1. interstitial O in a-InGaZnO4 at a reduced density of 5.24 g/cm³, at a site where it rests at charge 0 as a peroxide ion, with O bonded to Zn at 1.96 Å, Zn at 2.10 Å, In at 2.23 Å, and O bonded to Zn at 2.01 Å, In at 2.32 Å: DFT-HSE06 (remark: a learned potential made the glass; not checked against measurements, and a related check on crystals missed; the RPA puts such levels lower in energy; one site in one model) transition level below conduction band (0/-2) 0.96 eV